Simulation summary

| Compound | Space group | Functional | Calculated energy band gap [eV] |
|---|---|---|---|
| NbSeBr3 | P2/c | HSE06 | 1.76 |
| Ba2MgHgO4 | P4/mmm | HSE06 | 1.66 |